Calculated properties

crystal  space group  method  heat of formation [eV atom⁻¹]
Nb2CSi  No. 166  PBE  -0.45